Computed values

1. GaNi$_2$La$_2$ (space group C2/c), In$_{Ga}$ defect, 1-in-6 replacement: HSE06 hybrid DFT energy of substitution 0.30 eV